Simulation summary

crystal; space group; system; functional; defect formation enthalpy ΔH_f [eV]
Nb4GeC2Sb; P-6m2; neutral Sb interstitial, 32-atom cell, from the pure elements; MACE-MPA-0 (machine-learned potential); 3.3